{"formula": "Ra3AsI3", "sg": "Cc, No. 9", "xc": "r2SCAN+rVV10", "net magnetic moment [μB/atom]": 0.00}
{"formula": "GeP2S", "sg": "Pmn21, No. 31", "xc": "HSE06", "computed least direct gap [eV]": 1.36}